DFT results

Calculations on Rb2KNpCl8 (P2/m) with r2SCAN+rVV10 shifted to the HSE06 gap yield a zero-frequency electronic refractive index of 1.67, a high-frequency relative permittivity of 2.77, a refractive index n (λ = 589 nm) of 1.71, a birefringence Δn at long wavelengths of 0.118, a Δn(589 nm) of 0.146 and a direct absorption onset at α = 1 μm⁻¹ of 2.99 eV. With r2SCAN shifted to the HSE06 gap + SOC, we obtain for Bi2SF4 (P42/mnm, #136) a zero-frequency electronic refractive index of 2.88, a high-frequency relative permittivity of 8.27, a refractive index n (λ = 589 nm) of 3.57, a birefringence Δn at long wavelengths of 0.346, a Δn(589 nm) of 0.821 and a direct absorption onset at α = 1 μm⁻¹ of 1.63 eV.